ilmenite-type ZnSiO3 (R-3): theory against experiment

Lattice constant c. Calculations give 13.77 Å with PBEsol, 14.01 Å with PBE, 13.77 Å with r2SCAN and 13.81 Å with HSE06. Experiment gives 13.757 Å (ilmenite).

Lattice constant a. Calculations give 4.748 Å with r2SCAN, 4.806 Å with PBE, 4.744 Å with HSE06 and 4.765 Å with PBEsol. Experiment gives 4.746 Å (ilmenite).

Bulk modulus. Calculations give 212.3 GPa with PET-MAD-S 1.6 (machine-learned potential), 180.3 GPa with SevenNet-0 (machine-learned potential), 206.3 GPa with PBEsol, 181 GPa with PBE, 170.7 GPa with MACE-MPA-0 (machine-learned potential), 210 GPa with HSE06, 208.7 GPa with WC, 200.9 GPa with PET-OMAD-S (machine-learned potential), 198 GPa with AFQMC on the volume (with the RPA's size correction), 199.2 GPa with rigid-ion Morse (force field), 181.4 GPa with PET-OMat-S (machine-learned potential) and 215 GPa with r2SCAN. Experiment gives 216 GPa (ilmenite, static compression XRD).

Density. Calculations give 5.28 g/cm³ with r2SCAN+rVV10, 5.028 g/cm³ with PBE, 5.2 g/cm³ with PBEsol, 5.29 g/cm³ with r2SCANh, 5.36 g/cm³ with HSE06+D3, 5.236 g/cm³ with HSE06 and 5.24 g/cm³ with r2SCAN. Measurements give 5.253 g/cm³ (ilmenite, X-ray density, powder X-ray diffraction).